When CaLi2Mg2N6Si2Sr (space group C2) is calculated with LDA (remark: doubtful: it includes the strain energy of another functional's geometry), the mixing enthalpy with respect to C2/m LiCaMgSiN3 and C2/m LiSrMgSiN3 is 2.261 meV/atom.